* an S vacancy near the interface of amorphous HfO2 on monolayer WS2, 1.5 Å into the monolayer WS2 from interface 1, at a site bonded to 3 W: TASK (remark: one site in one model; shallow levels aren't counted) stable charge q (E$_{F}$ at the ML WS$_{2}$ VBM) 0.00 e, ground-state defect charge q with ε$_{F}$ at the monolayer WS$_{2}$ conduction-band minimum -1 e